{"compound": "trigonal Mo2RuAl9 intermetallic", "space_group": "P312", "method": "PET-MAD-S 1.6 (machine-learned potential)", "VRH shear modulus G [GPa]": 80.43, "Hill-averaged Young's modulus [GPa]": 201.9, "c11 [GPa]": 231.5, "c12 [GPa]": 106.4, "c13 [GPa]": 72.60, "c33 [GPa]": 271.5}